DFT results

| Compound | Space group | System | Functional | Remark | DOS within ~0.4 eV of EF [states/eV per atom] |
|---|---|---|---|---|---|
| LaYIn6 | P-6m2 | neutral In vacancy (site 1 of 2), 24-atom cell | PBEsol | - | 0.473 |
| YLa₂Mg | P4mm, #99 | Ta_Y center, site fraction 1/8 | r2SCAN | doubtful: the cells may differ in a second way, such as a distortion that only some of them made, so their differences needn't come from the stated change | 1.143 |